Simulation summary

Crystal, Space group, Case, Method, Remark, Result
zircon-type hafnium orthosilicate, -, "vacancy-hydrogen pair (V_O–H_i), defect charge of -1", r2SCAN meta-GGA, the vacancy's electrons may be shared out unevenly, "Bader charge of one Si atom 1.8 Å from the defect center 1.94 e; Bader charge of one Hf atom 1.8 Å from the defect center 2.50 e; Bader charge of one Hf atom 2.1 Å from the defect center 2.65 e; avg. Bader charge (2 O sites, 2.3 Å from defect center) -1.48 e; Bader charge of one O atom 2.6 Å from the defect center -1.47 e; Bader charge of one O atom 2.7 Å from the defect center -1.48 e"
α-quartz silicon dioxide, P3221, "gallium-potassium pair (Ga_Si–K_i), defect charge of 0", r2SCAN meta-GGA, -, Bader charge of one Si atom 4.0 Å from the defect center 3.25 e; Bader charge of one Si atom 4.3 Å from the defect center 3.26 e
α-aluminium oxide, -, "silicon-zirconium pair (Si_Al–Zr_Al), charge 0, atom: Si with 3 O at 1.72 Å, part of the defect", r2SCAN meta-GGA, -, ground-state Bader charge of Si 2.05 e
4H-silicon carbide, -, "carbon-scandium pair (C_Si–Sc_Si), 4H polytype, -1 charge state, Si site with 4 C neighbors at 1.88–1.89 Å", r2SCAN meta-GGA, -, "avg. Bader charge (2 Si sites, 4.1 Å from defect center) 2.75 e; Bader charge of one Si atom 4.5 Å from the defect center 2.72 e"
clean Au(111) surface, -, "Si atom (in SiH3; bonded to 3 H, and to Au of the surface) of the adsorbed product of the step SiH4 → SiH3* + H*, surface coverage 0.86 nm⁻²", r2SCAN on r2SCAN+rVV10 geometries, the real surface's full reconstruction is left out; the product may have lower forms, "Bader charge on Si in the ground state 2.38 e; final-state Bader charge of Si, including the core-hole charge 1.26 e; increase in the adsorbate's Bader electron population with the core hole (an overestimate of the charge transfer) 1.06"
bare β-Si3N4(0001), -, "surface Si atom (bonded to 3 N, and to C of the adsorbate; 0.2 Å below the adsorbate-free surface's top heavy atom; one of 2 alike) beside reacted AlMe2(OiPr) (split into Al (on N), 2 × CH3 (on Si) and C3H7O (on Si)), coverage 0.67 per nm²", r2SCAN on r2SCAN+rVV10 geometries, "the surface is metastable, as it has a lower form; other products may be lower", "Bader charge on Si in the ground state 2.98 e; final-state Bader charge of Si, including the core-hole charge 2.61 e; initial-state ΔBE(Si 2p3/2) range across like atoms (max − min) 0.07 eV"
bare TiN(100) surface, -, "Si atom (in C4H12NSi; bonded to 2 H and N, and to N of the surface) of the adsorbed product of the step SiH2(NEt2)2 → SiH2(NEt2)* + NEt2*, surface coverage 0.86 nm⁻²", r2SCAN on r2SCAN+rVV10 geometries, the program warned about the relaxation's electronic state; the product may have lower forms, Bader charge on Si in the ground state 2.81 e
"Si0.5Ge0.5(100) with Si–OH and Ge–H on every dimer, alternating sides along the dimer row", -, "surface Si atom (bonded to O and 2 Ge, and to O of the adsorbate; 1.2 Å below the adsorbate-free surface's top heavy atom) beside adsorbed atomic O, surface coverage 0.82 nm⁻²", r2SCAN on r2SCAN+rVV10 geometries, one random arrangement of the alloy; a bond of the surface opens, "Bader charge on Si in the ground state 1.90 e; final-state Bader charge of Si, including the core-hole charge 1.42 e"